Calculated properties

With scalar-relativistic MP2, we obtain for the carbon–iron neutral-atom pair in isolation (lowest electronic state found, relative to the separate atoms) (remark: not checked against measurements) a pair potential V(r) at r = 0.35 Å of 896.8 eV, a pair potential V(r) at r = 0.4 Å of 641.9 eV, a pair potential V(r) at r = 0.45 Å of 467.3 eV, a pair potential V(r) at r = 0.5 Å of 340.2 eV, a pair potential V(r) at r = 0.6 Å of 178.6 eV and a pair potential V(r) at r = 0.7 Å of 91.99 eV. Calculations on the manganese–xenon neutral-atom pair in isolation (lowest electronic state found, relative to the separate atoms) with scalar-relativistic Hartree-Fock (remark: not checked against measurements) yield a pair potential V(r) at r = 2.2 Å of 4.016 eV, a pair potential V(r) at r = 2.4 Å of 2.500 eV, a pair potential V(r) at r = 2.6 Å of 1.629 eV, a pair potential V(r) at r = 2.8 Å of 1.094 eV, a pair potential V(r) at r = 3 Å of 0.747 eV and a pair potential V(r) at r = 3.25 Å of 0.465 eV. Calculations on the lithium–indium neutral-atom pair in isolation (lowest electronic state found, relative to the separate atoms) with scalar-relativistic MP2 (remark: not checked against measurements) yield a pair potential V(r) at r = 0.1 Å of 9840.9 eV, a pair potential V(r) at r = 0.125 Å of 6782.9 eV, a pair potential V(r) at r = 0.15 Å of 4934.2 eV, a pair potential V(r) at r = 0.2 Å of 2931.3 eV, a pair potential V(r) at r = 0.25 Å of 1891.5 eV and a pair potential V(r) at r = 0.3 Å of 1260.1 eV. With scalar-relativistic Hartree-Fock, we obtain for the nitrogen–barium neutral-atom pair in isolation (lowest electronic state found, relative to the separate atoms) (remark: not checked against measurements) a pair potential V(r) at r = 0.5 Å of 793.3 eV, a pair potential V(r) at r = 0.6 Å of 456.3 eV, a pair potential V(r) at r = 0.7 Å of 280.4 eV, a pair potential V(r) at r = 0.8 Å of 178.8 eV, a pair potential V(r) at r = 0.9 Å of 113.2 eV and a pair potential V(r) at r = 1 Å of 70.17 eV. Calculations on the boron–barium neutral-atom pair in isolation (lowest electronic state found, relative to the separate atoms) with scalar-relativistic CCSD(T) (remark: not checked against measurements) yield a pair potential V(r) at r = 0.15 Å of 9156.3 eV, a pair potential V(r) at r = 0.2 Å of 5311.6 eV, a pair potential V(r) at r = 0.25 Å of 3297.1 eV, a pair potential V(r) at r = 0.3 Å of 2174.8 eV, a pair potential V(r) at r = 0.35 Å of 1517.0 eV and a pair potential V(r) at r = 0.4 Å of 1103.4 eV. With scalar-relativistic Hartree-Fock, we obtain for an isolated pair of neutral H and Lu atoms (lowest electronic state found, relative to the separate atoms) (remark: not checked against measurements) a pair potential V(r) at r = 0.3 Å of 483.0 eV, a pair potential V(r) at r = 0.35 Å of 329.3 eV, a pair potential V(r) at r = 0.4 Å of 233.2 eV, a pair potential V(r) at r = 0.45 Å of 169.3 eV, a pair potential V(r) at r = 0.5 Å of 125.1 eV and a pair potential V(r) at r = 0.6 Å of 70.95 eV. Calculations on the silicon–scandium neutral-atom pair in isolation (lowest electronic state found, relative to the separate atoms) with scalar-relativistic PBE0 (remark: not checked against measurements) yield a pair potential V(r) at r = 1 Å of 75.08 eV, a pair potential V(r) at r = 1.1 Å of 47.38 eV, a pair potential V(r) at r = 1.2 Å of 29.77 eV, a pair potential V(r) at r = 1.3 Å of 18.82 eV, a pair potential V(r) at r = 1.4 Å of 11.92 eV and a pair potential V(r) at r = 1.5 Å of 7.448 eV. With scalar-relativistic r²SCAN, we obtain for the fluorine–sodium neutral-atom pair in isolation (lowest electronic state found, relative to the separate atoms) (remark: not checked against measurements) a pair potential V(r) at r = 1.4 Å of -0.574 eV and a pair potential V(r) at r = 1.5 Å of -2.571 eV. Calculations on an isolated pair of neutral Sr and Tl atoms (lowest electronic state found, relative to the separate atoms) with scalar-relativistic r²SCAN (remark: not checked against measurements; lacks spin-orbit coupling, which matters here) yield a pair potential V(r) at r = 1.1 Å of 178.8 eV, a pair potential V(r) at r = 1.2 Å of 119.3 eV, a pair potential V(r) at r = 1.3 Å of 81.16 eV, a pair potential V(r) at r = 1.4 Å of 56.03 eV, a pair potential V(r) at r = 1.5 Å of 39.13 eV and a pair potential V(r) at r = 1.6 Å of 27.46 eV. With scalar-relativistic PBE0, we obtain for an isolated pair of neutral Li and Mn atoms (lowest electronic state found, relative to the separate atoms) (remark: not checked against measurements) a pair potential V(r) at r = 0.07 Å of 9427.4 eV, a pair potential V(r) at r = 0.1 Å of 5561.3 eV, a pair potential V(r) at r = 0.125 Å of 3912.7 eV, a pair potential V(r) at r = 0.15 Å of 2891.9 eV, a pair potential V(r) at r = 0.2 Å of 1714.1 eV and a pair potential V(r) at r = 0.25 Å of 1076.4 eV. Calculations on the helium–aluminum neutral-atom pair in isolation (lowest electronic state found, relative to the separate atoms) with scalar-relativistic MP2 (remark: not checked against measurements) yield a pair potential V(r) at r = 0.05 Å of 5440.9 eV, a pair potential V(r) at r = 0.07 Å of 3502.7 eV, a pair potential V(r) at r = 0.1 Å of 2114.3 eV, a pair potential V(r) at r = 0.125 Å of 1497.1 eV, a pair potential V(r) at r = 0.15 Å of 1105.5 eV and a pair potential V(r) at r = 0.2 Å of 658.6 eV. Calculations on the strontium–technetium neutral-atom pair in isolation (lowest electronic state found, relative to the separate atoms) with scalar-relativistic r²SCAN (remark: not checked against measurements; r2SCAN's free Tc atom has a configuration that isn't the lowest in CCSD(T)) yield a pair potential V(r) at r = 1 Å of 192.2 eV, a pair potential V(r) at r = 1.1 Å of 120.5 eV, a pair potential V(r) at r = 1.2 Å of 76.03 eV, a pair potential V(r) at r = 1.3 Å of 48.09 eV, a pair potential V(r) at r = 1.4 Å of 29.89 eV and a pair potential V(r) at r = 1.5 Å of 18.20 eV. Calculations on an isolated pair of neutral In and Cs atoms (lowest electronic state found, relative to the separate atoms) with scalar-relativistic MP2 (remark: not checked against measurements) yield a pair potential V(r) at r = 1.6 Å of 32.21 eV, a pair potential V(r) at r = 1.8 Å of 16.56 eV, a pair potential V(r) at r = 2 Å of 8.582 eV, a pair potential V(r) at r = 2.2 Å of 4.383 eV, a pair potential V(r) at r = 2.4 Å of 2.104 eV and a pair potential V(r) at r = 2.6 Å of 0.850 eV. With scalar-relativistic PBE0, we obtain for the argon–gold neutral-atom pair in isolation (lowest electronic state found, relative to the separate atoms) (remark: not checked against measurements) a pair potential V(r) at r = 2.2 Å of 1.074 eV, a pair potential V(r) at r = 2.4 Å of 0.537 eV, a pair potential V(r) at r = 2.6 Å of 0.277 eV, a pair potential V(r) at r = 2.8 Å of 0.140 eV and a pair potential V(r) at r = 3 Å of 0.067 eV. With scalar-relativistic LDA, we obtain for the nitrogen–sulfur neutral-atom pair in isolation (lowest electronic state found, relative to the separate atoms) (remark: not checked against measurements) a pair potential V(r) at r = 0.8 Å of 64.66 eV, a pair potential V(r) at r = 0.9 Å of 32.84 eV, a pair potential V(r) at r = 1 Å of 14.17 eV, a pair potential V(r) at r = 1.1 Å of 3.588 eV, a pair potential V(r) at r = 1.2 Å of -2.153 eV and a pair potential V(r) at r = 1.3 Å of -5.039 eV. Calculations on the strontium–bismuth neutral-atom pair in isolation (lowest electronic state found, relative to the separate atoms) with scalar-relativistic CCSD(T) (remark: not checked against measurements) yield a pair potential V(r) at r = 0.45 Å of 5180.3 eV, a pair potential V(r) at r = 0.5 Å of 3710.0 eV, a pair potential V(r) at r = 0.6 Å of 2049.9 eV, a pair potential V(r) at r = 0.7 Å of 1215.4 eV, a pair potential V(r) at r = 0.8 Å of 741.3 eV and a pair potential V(r) at r = 0.9 Å of 462.5 eV. With scalar-relativistic PBE0, we obtain for the argon–hafnium neutral-atom pair in isolation (lowest electronic state found, relative to the separate atoms) (remark: not checked against measurements) a pair potential V(r) at r = 0.7 Å of 564.1 eV, a pair potential V(r) at r = 0.8 Å of 346.8 eV and a pair potential V(r) at r = 0.9 Å of 217.4 eV. Calculations on the gallium–niobium neutral-atom pair in isolation (lowest electronic state found, relative to the separate atoms) with scalar-relativistic PBE0 (remark: not checked against measurements) yield a pair potential V(r) at r = 1.3 Å of 38.72 eV, a pair potential V(r) at r = 1.4 Å of 25.34 eV, a pair potential V(r) at r = 1.5 Å of 16.51 eV, a pair potential V(r) at r = 1.6 Å of 10.41 eV, a pair potential V(r) at r = 1.8 Å of 3.716 eV and a pair potential V(r) at r = 2 Å of 0.464 eV. With scalar-relativistic Hartree-Fock, we obtain for the boron–selenium neutral-atom pair in isolation (lowest electronic state found, relative to the separate atoms) (remark: not checked against measurements) a pair potential V(r) at r = 0.1 Å of 11784.7 eV, a pair potential V(r) at r = 0.125 Å of 8152.5 eV, a pair potential V(r) at r = 0.15 Å of 5883.0 eV, a pair potential V(r) at r = 0.2 Å of 3351.3 eV, a pair potential V(r) at r = 0.25 Å of 2107.4 eV and a pair potential V(r) at r = 0.3 Å of 1433.7 eV. Calculations on the sulfur–yttrium neutral-atom pair in isolation (lowest electronic state found, relative to the separate atoms) with scalar-relativistic r²SCAN (remark: not checked against measurements) yield a pair potential V(r) at r = 1.1 Å of 77.23 eV, a pair potential V(r) at r = 1.2 Å of 50.27 eV, a pair potential V(r) at r = 1.3 Å of 32.83 eV, a pair potential V(r) at r = 1.4 Å of 20.93 eV, a pair potential V(r) at r = 1.5 Å of 12.28 eV and a pair potential V(r) at r = 1.6 Å of 6.039 eV. Calculations on an isolated pair of neutral Kr and Mo atoms (lowest electronic state found, relative to the separate atoms) with scalar-relativistic CCSD(T) (remark: not checked against measurements) yield a pair potential V(r) at r = 1 Å of 196.5 eV, a pair potential V(r) at r = 1.1 Å of 129.8 eV, a pair potential V(r) at r = 1.2 Å of 86.15 eV, a pair potential V(r) at r = 1.3 Å of 58.31 eV, a pair potential V(r) at r = 1.4 Å of 39.61 eV and a pair potential V(r) at r = 1.5 Å of 26.91 eV. Calculations on an isolated pair of neutral Sb and Re atoms (lowest electronic state found, relative to the separate atoms) with scalar-relativistic Hartree-Fock (remark: not checked against measurements; lacks spin-orbit coupling, which matters here) yield a pair potential V(r) at r = 1.1 Å of 200.2 eV, a pair potential V(r) at r = 1.2 Å of 133.3 eV, a pair potential V(r) at r = 1.3 Å of 90.01 eV, a pair potential V(r) at r = 1.4 Å of 61.76 eV, a pair potential V(r) at r = 1.5 Å of 41.71 eV and a pair potential V(r) at r = 1.6 Å of 28.24 eV. Calculations on an isolated pair of neutral Li and Kr atoms (lowest electronic state found, relative to the separate atoms) with scalar-relativistic CCSD(T) (remark: not checked against measurements) yield a pair potential V(r) at r = 0.1 Å of 7567.1 eV, a pair potential V(r) at r = 0.125 Å of 5254.3 eV, a pair potential V(r) at r = 0.15 Å of 3806.2 eV, a pair potential V(r) at r = 0.2 Å of 2181.7 eV, a pair potential V(r) at r = 0.25 Å of 1377.3 eV and a pair potential V(r) at r = 0.3 Å of 940.1 eV. With scalar-relativistic CCSD(T), we obtain for the oxygen–zirconium neutral-atom pair in isolation (lowest electronic state found, relative to the separate atoms) (remark: not checked against measurements) a pair potential V(r) at r = 1.4 Å of -3.899 eV and a pair potential V(r) at r = 1.5 Å of -6.302 eV. With scalar-relativistic PBE0, we obtain for an isolated pair of neutral Na and Zn atoms (lowest electronic state found, relative to the separate atoms) (remark: not checked against measurements) a pair potential V(r) at r = 0.15 Å of 11037.2 eV, a pair potential V(r) at r = 0.2 Å of 6321.5 eV, a pair potential V(r) at r = 0.25 Å of 4039.2 eV, a pair potential V(r) at r = 0.3 Å of 2653.9 eV, a pair potential V(r) at r = 0.35 Å of 1788.1 eV and a pair potential V(r) at r = 0.4 Å of 1245.0 eV. With scalar-relativistic ωB97M-V, we obtain for the niobium–osmium neutral-atom pair in isolation (lowest electronic state found, relative to the separate atoms) (remark: not checked against measurements) a pair potential V(r) at r = 0.35 Å of 10443.4 eV, a pair potential V(r) at r = 0.4 Å of 7167.5 eV, a pair potential V(r) at r = 0.45 Å of 5012.4 eV, a pair potential V(r) at r = 0.5 Å of 3535.3 eV, a pair potential V(r) at r = 0.6 Å of 1883.3 eV and a pair potential V(r) at r = 0.7 Å of 1079.9 eV. With scalar-relativistic r²SCAN, we obtain for the indium–tantalum neutral-atom pair in isolation (lowest electronic state found, relative to the separate atoms) (remark: not checked against measurements; lacks spin-orbit coupling, which matters here) a pair potential V(r) at r = 1.1 Å of 172.3 eV, a pair potential V(r) at r = 1.2 Å of 113.2 eV, a pair potential V(r) at r = 1.3 Å of 74.77 eV, a pair potential V(r) at r = 1.4 Å of 49.62 eV, a pair potential V(r) at r = 1.5 Å of 33.01 eV and a pair potential V(r) at r = 1.6 Å of 21.96 eV. With scalar-relativistic PBE0, we obtain for an isolated pair of neutral Al and Sc atoms (lowest electronic state found, relative to the separate atoms) (remark: not checked against measurements) a pair potential V(r) at r = 0.45 Å of 858.2 eV, a pair potential V(r) at r = 0.5 Å of 633.3 eV, a pair potential V(r) at r = 0.6 Å of 372.4 eV, a pair potential V(r) at r = 0.7 Å of 239.6 eV, a pair potential V(r) at r = 0.8 Å of 164.3 eV and a pair potential V(r) at r = 0.9 Å of 112.5 eV. Calculations on the copper–selenium neutral-atom pair in isolation (lowest electronic state found, relative to the separate atoms) with scalar-relativistic ωB97M-V (remark: not checked against measurements) yield a pair potential V(r) at r = 0.6 Å of 865.2 eV, a pair potential V(r) at r = 0.7 Å of 503.6 eV, a pair potential V(r) at r = 0.8 Å of 291.6 eV, a pair potential V(r) at r = 0.9 Å of 167.1 eV, a pair potential V(r) at r = 1 Å of 98.64 eV and a pair potential V(r) at r = 1.1 Å of 59.83 eV. Calculations on the helium–titanium neutral-atom pair in isolation (lowest electronic state found, relative to the separate atoms) with scalar-relativistic CCSD(T) (remark: not checked against measurements) yield a pair potential V(r) at r = 0.6 Å of 76.78 eV, a pair potential V(r) at r = 0.7 Å of 48.82 eV, a pair potential V(r) at r = 0.8 Å of 32.22 eV, a pair potential V(r) at r = 0.9 Å of 21.40 eV, a pair potential V(r) at r = 1 Å of 14.10 eV and a pair potential V(r) at r = 1.1 Å of 9.213 eV. Calculations on the silicon–sulfur neutral-atom pair in isolation (lowest electronic state found, relative to the separate atoms) with scalar-relativistic r²SCAN (remark: not checked against measurements) yield a pair potential V(r) at r = 0.9 Å of 90.46 eV, a pair potential V(r) at r = 1 Å of 60.69 eV, a pair potential V(r) at r = 1.1 Å of 39.16 eV, a pair potential V(r) at r = 1.2 Å of 23.33 eV, a pair potential V(r) at r = 1.3 Å of 12.13 eV and a pair potential V(r) at r = 1.4 Å of 4.574 eV. Calculations on the aluminum–silver neutral-atom pair in isolation (lowest electronic state found, relative to the separate atoms) with scalar-relativistic CCSD(T) (remark: not checked against measurements) yield a pair potential V(r) at r = 1.8 Å of 1.087 eV, a pair potential V(r) at r = 2 Å of -0.951 eV and a pair potential V(r) at r = 2.2 Å of -1.801 eV.